Calculated properties

Al adatom on Pt(111) was studied in rev-vdW-DF2, where its shortest Al–Pt bond length between adsorbate and surface equals 2.42 Å.